Simulation summary

rSCAN run on IrRh₂Ga₃ in P4/mmm, no. 123 finished: density of states within about 0.2 eV of the Fermi level = 0.367 states/eV per atom